First-principles data

Task: estimate the r2SCAN result for Ni incorporated on the Rh sublattice (Ni_Rh) (site 2 of 2) in intermetallic Rh₃In (space group I4/mmm) (x_Ni = 6.67%).
Answer: DOS within ~0.4 eV of EF 0.997 states/eV per atom

Task: estimate the AM05 result for a neutral Ir monovacancy (V_Ir) (next to 6 Ca and 3 Sn) in intermetallic CaIrSn (space group P31m) (cell size N_atoms = 27).
Answer: DOS within ~0.4 eV of EF 0.501 states/eV per atom

Task: estimate the AM05 result for Pd substituting for Pt in BaPtSi3 (space group I4mm) (1 in 5).
Answer: DOS within ~0.4 eV of EF 0.330 states/eV per atom

Q: What does PBEsol give for intermetallic V₆CrOs₄Ru (space group Imm2)?
A: The DOS within ~0.4 eV of EF is 1.042 states/eV per atom, the G_VRH is 131.5 GPa, the isotropic Young's modulus in the Voigt–Reuss–Hill (VRH) scheme is 343.9 GPa, the highest phonon frequency at q = 0 for the cell used in the calculation is 308.0 cm-1, the mixing energy relative to V₆CrRu₅ and V₆CrOs₅ in the Immm structure is -5.631 meV atom⁻¹ and the polycrystalline Poisson's ratio ν (Hill average) is 0.308.

Task: estimate the r2SCAN result for neutral Cu on the Ca site (Cu_Ca) in calcium copper nitride (Ca₂CuN₂) (space group I4/mmm) (cell size N_atoms = 25).
Answer: DOS within ~0.4 eV of EF 0.509 states/eV per atom

Q: What does r2SCAN give for iron silicide (Fe₂Si₃) (space group P3̄m1)?
A: The DOS within ~0.4 eV of EF is 0.599 states/eV per atom.

Q: What does PBEsol give for θ-CuAl₂ (space group I4/mcm)?
A: The DOS within ~0.4 eV of EF is 0.343 states/eV per atom.

Q: What does MS-B86bl give for a neutral Sn interstitial (Snᵢ) in Sn₂TaS₄Se₂ (space group P3̄m1) (cell size N_atoms = 36)?
A: The DOS within ~0.4 eV of EF is 0.259 states/eV per atom.

Q: What does r2SCAN give for zirconium titanium germanide (ZrTiGe) (space group I4/mmm)?
A: The DOS within ~0.4 eV of EF is 0.923 states/eV per atom.

Task: estimate the PBEsol result for Au incorporated on the Ag sublattice (Au_Ag) in intermetallic LaPd₄Ag₂ (space group I4/mmm) (on 1 of 8 sublattice sites).
Answer: DOS within ~0.4 eV of EF 0.402 states/eV per atom

Task: estimate the r2SCAN result for a neutral Sb-on-Zn antisite in Ca3Au2Zn2Sb4 (space group P-3m1) (44-atom cell).
Answer: DOS within ~0.4 eV of EF 0.145 states/eV per atom

Q: What does LAK give for a neutral Ge interstitial in Si3CGe2 (space group Cm) (36-atom cell)?
A: The DOS within ~0.4 eV of EF is 0.047 states/eV per atom.